[r²SCAN] TbIr2P (Pnma): mass density = 14.54 g/cm^3, formation energy ΔE_cp relative to the most competing phases = 147 meV atom⁻¹, density of states at the Fermi level = 0.69 per eV per atom
[r²SCAN] orthorhombic TlPd₃ (Pmm2, No. 25): mass density = 13.08 g/cm^3, formation energy ΔE_cp relative to the most competing phases = 44 meV atom⁻¹, cohesion energy = 3.80 eV/atom, density of states at the Fermi level = 0.48 per eV per atom
[r2SCAN+rVV10] hexagonal ordered CaTe₀.₅Se₀.₅ (P6₃/mmc, No. 194): mass density = 4.12 g/cm^3, formation energy ΔE_cp relative to the most competing phases = 34 meV atom⁻¹, cohesion energy = 4.51 eV/atom
[HSE06] rhombohedral La₂GeTe (R3̄m, No. 166): mass density = 6.06 g/cm^3, formation energy ΔE_cp relative to the most competing phases = -7 meV atom⁻¹
[r²SCAN] tetragonal Y₂LiI₃ (I4/mmm, No. 139): mass density = 4.81 g/cm^3, formation energy ΔE_cp relative to the most competing phases = 83 meV atom⁻¹, cohesion energy = 3.39 eV/atom
[r2SCAN+U] tetragonal Ti₂SiO₅ (I4₁/amd, No. 141): mass density = 3.60 g/cm^3, formation energy ΔE_cp relative to the most competing phases = -15 meV atom⁻¹
[r2SCAN+rVV10] cubic Cs₂TeF₆ (Fm3̄m, No. 225): mass density = 4.42 g/cm^3, formation energy ΔE_cp relative to the most competing phases = 74 meV atom⁻¹, cohesion energy = 3.68 eV/atom
[r²SCAN] orthorhombic K₂As₃ (Fddd, No. 70): mass density = 3.15 g/cm^3, formation energy ΔE_cp relative to the most competing phases = -15 meV atom⁻¹, cohesion energy = 2.60 eV/atom
[r²SCAN] orthorhombic La₂BaBC₂O (Cmcm, No. 63): mass density = 6.03 g/cm^3, formation energy ΔE_cp relative to the most competing phases = 118 meV atom⁻¹, cohesion energy = 5.91 eV/atom, density of states at the Fermi level = 0.37 per eV per atom
[r2SCAN+rVV10] tetragonal Os₆Ti₇Li₅ (P4/mmm, No. 123): mass density = 8.57 g/cm^3, formation energy ΔE_cp relative to the most competing phases = 78 meV atom⁻¹, cohesion energy = 5.69 eV/atom, density of states at the Fermi level = 0.30 per eV per atom
[r²SCAN] monoclinic Au₃LuO₆ (C2/m, No. 12): mass density = 10.01 g/cm^3, formation energy ΔE_cp relative to the most competing phases = 69 meV atom⁻¹, cohesion energy = 4.21 eV/atom
[r2SCAN+U+rVV10] monoclinic CoNi₂NaO₆ (C2/m, No. 12): mass density = 4.46 g/cm^3, formation energy ΔE_cp relative to the most competing phases = 6 meV atom⁻¹
[r²SCAN] rhombohedral Mo₆NdAs₂S₆ (R3̄, No. 148): mass density = 6.18 g/cm^3, formation energy ΔE_cp relative to the most competing phases = 160 meV atom⁻¹, density of states at the Fermi level = 0.42 per eV per atom
[r2SCAN+rVV10] monoclinic AuBaC₈ (C2/m, No. 12): mass density = 5.61 g/cm^3, formation energy ΔE_cp relative to the most competing phases = 60 meV atom⁻¹, cohesion energy = 6.89 eV/atom, density of states at the Fermi level = 0.19 per eV per atom
[r²SCAN] In5Zr8N11 (R-3m): mass density = 6.61 g/cm^3, cohesion energy = 5.94 eV/atom, density of states at the Fermi level = 0.191 per eV per atom
[r2SCAN+U] monoclinic Mn₆BaO₁₂ (C2/m, No. 12): mass density = 5.17 g/cm^3, formation energy ΔE_cp relative to the most competing phases = -4 meV atom⁻¹
[r²SCAN] hexagonal Pb₂GaHf₄NaN₂ (P6₃/mmc, No. 194): mass density = 11.35 g/cm^3, formation energy ΔE_cp relative to the most competing phases = 94 meV atom⁻¹, cohesion energy = 5.37 eV/atom, density of states at the Fermi level = 0.29 per eV per atom
[rev-vdW-DF2] triclinic BiSb₂I₉Br₆Cl₁₈ (P1̄, No. 2): mass density = 3.85 g/cm^3, formation energy ΔE_cp relative to the most competing phases = 52 meV atom⁻¹
[r2SCAN+U] orthorhombic FeTlO₃ (Pnma, No. 62): mass density = 8.94 g/cm^3, formation energy ΔE_cp relative to the most competing phases = 30 meV atom⁻¹
[r2SCAN+rVV10] Pd3Pb2Te2 (Pmmn): mass density = 9.93 g/cm^3, formation energy ΔE_cp relative to the most competing phases = 7 meV atom⁻¹, cohesion energy = 3.91 eV/atom, density of states at the Fermi level = 0.23 per eV per atom; vs measured: density 10.18 g/cm³ (pašavaite, calculated from X-ray cell)
[r2SCAN+rVV10] TiTa3S6 (P6322): mass density = 7.30 g/cm^3, formation energy ΔE_cp relative to the most competing phases = -35 meV atom⁻¹, cohesion energy = 6.27 eV/atom, density of states at the Fermi level = 0.08 per eV per atom
[r2SCAN+rVV10] monoclinic AlMg₂Ac₄LaSi₂N₁₀ (P2₁/m, No. 11): mass density = 7.54 g/cm^3, formation energy ΔE_cp relative to the most competing phases = 43 meV atom⁻¹, cohesion energy = 5.69 eV/atom
[r²SCAN] tetragonal GaBAs₂ (I4̄2d, No. 122): mass density = 5.40 g/cm^3, formation energy ΔE_cp relative to the most competing phases = 114 meV atom⁻¹, cohesion energy = 3.87 eV/atom
[r²SCAN] orthorhombic NiSr₂O₄ (Pnma, No. 62): mass density = 4.85 g/cm^3, formation energy ΔE_cp relative to the most competing phases = 174 meV atom⁻¹, cohesion energy = 4.87 eV/atom